Simulation summary

Calculations on one Bi atom on free-standing monolayer 1H-MoSe2 with a vacancy of one Mo and three of its Se neighbours (cut from the upper face) (where it lands from below) with r2SCAN+rVV10 yield a Bader charge on the Bi atom of 0.46 e, an atomic moment of bismuth by Hirshfeld analysis of 0.07 Bohr magnetons, a net spin moment of 1 Bohr magnetons and a d_min(Bi–Mo) of 2.83 Å.

With r²SCAN, we obtain for an extra Bi atom in amorphous Ta36Si14N50 (relaxed from the largest voids, mean over sites) (remark: a learned potential made the glass) a Bader charge of Bi at the transition state of the easiest hop of 0.38 e, a Bi Bader volume in the transition state for the lowest-barrier migration hop of 24.8 Å³, an on-site magnetic moment of bismuth at the saddle point of the lowest-activation-energy hop of 0.0 Bohr magnetons and a d_min(Bi–X), X = any atom, at the lowest-energy-barrier saddle point of 2.38 Å.